Calculated properties

1. Ba7SiO4(BO3)3Br (P63mc): r2SCAN+rVV10 bulk modulus 76 GPa
2. CdSnAs2 (Pbam): r2SCAN+rVV10 bulk modulus 26 GPa
3. HfNTe (C2/m): DFT (r2SCAN) bulk modulus 43 GPa
4. VO2(OH) (P-1): r2SCAN+U+rVV10 bulk modulus 39 GPa
5. PdAuO2 (Pmmm): DFT (r2SCAN) bulk modulus 161 GPa
6. tetragonal titanium dioxide (I4/m): DFT (r2SCAN) bulk modulus 147 GPa [lab value: TiO2 (phase not stated): bulk modulus = 214 GPa (adiabatic)]
7. orthorhombic Zn14AgLi (Amm2): DFT (r2SCAN) bulk modulus 87 GPa
8. trigonal Na2Ba4C12H7 (P3m1): r2SCAN+rVV10 bulk modulus 78 GPa